tetragonal In9Y2Ca (P4/mmm, No. 123), neutral In vacancy (V_In) (site 2 of 4), 24 atoms per supercell; HSE06 hybrid DFT (remark: doubtful); mean density of states in a window of roughly ±0.4 eV centred on E_F: 0.417 states/eV per atom